First-principles data

crystal  space group  case  method  result
AlB$_2$N$_3$  No. 44  -1% biaxial strain in the (010) plane  PET-MAD-S 1.6+D3(BJ) (machine-learned potential)  energy relative to the unstrained cell 3.195 meV/atom; mean in-plane stress, positive in tension -7.363 GPa
ScZn$_3$AlO$_6$  No. 160  -  DFT-LDA  hole mass (harmonic mean over directions) 1.081 m_e